| formula | case | functional | remark | result |
|---|---|---|---|---|
| HfO2 (Pbcn, SG 60) with titanium at 18.8% of cation sites | 0 GPa, Hf26Ti6O64 quasirandom supercell, single configuration | LDA | not checked against measurements | energy relative to the polar Pca21 phase 65.6 meV per formula unit |
| single Na atom on freestanding 1H-MoSe2 monolayer with one Se vacancy in the top Se layer | - | RPBE on r2SCAN+rVV10 geometries | not checked against measurements | barrier to pass through the sheet from where it lands (from above) 5.71 eV; barrier to pass through the sheet from where it lands (from below) 5.16 eV |
| H3O⁺-mediated Si–N hydrolysis in the SiN_x cluster model Si(NH2)3-NH2 in aqueous acid | 3 added explicit waters, c(etchant) = 1 mol/L, along the associative path | LC-ωPBE-D3(BJ)/SMD//B3LYP-D4 | this method missed its lab check | Gibbs energy of the product complex relative to the separated reactants (25 °C) -136.9 kJ/mol |
| aqueous conversion of [Fe(C2H3N3)(H2O)5]³⁺ (octahedral, sextet, ligand bound by 1 ring N, protonated at ring N) to [Fe(C2H3N3)(H2O)6]³⁺ (pentagonal bipyramidal, sextet, ligand bound by 1 ring N, protonated at ring N) | balanced by liquid water; ligand, in any protonation state: 1,2,4-triazole | PBE0-D3(BJ)/SMD//B3LYP-D4 with no outer waters | not checked against measurements | standard Gibbs energy change at 25 °C 38.7 kJ/mol |